Crystal; Space group; Method; Energy of formation [eV/atom]
GaTi2SiN5; C2221; r²SCAN; -1.2